First-principles data

Na<sub>3</sub>Sr<sub>3</sub>Sb<sub>2</sub>Bi in P-62m, No. 189; SCAN+rVV10; volume: 31.9 Å³ per atom
Ti2InN in P63/mmc, -1.6% uniaxial strain along [1-100]; r²SCAN; volume: 14.2 Å³ per atom
CrS2 in I-42d; rev-vdW-DF2; volume: 21.3 Å³ per atom
monoclinic NbAlO<sub>4</sub> in C2/m, No. 12; HSE06; volume: 11.7 Å³ per atom